Simulation summary

* N in place of one Co atom 0.9 Å below the Co/Si-terminated CoSi(100) surface, N relaxes off the site: RPBE on rescaled rev-vdW-DF2 geometries (remark: the same calculation in rev-vdW-DF2 missed its lab check on pure metals; metastable, as the impurity lies over 1 eV lower away from the site) energy of the impurity at this site relative to the same kind of site 4.3 Å deep (negative means more stable here) -0.99 eV
* gaseous PtCl3⁻, singlet, anion of: platinum trichloride: ωB97X-D3(BJ) Hirshfeld atomic charge of Pt 0.16 e, lowest Hirshfeld partial charge on any Cl atom -0.43 e, most positive Hirshfeld charge on a single Cl atom -0.31 e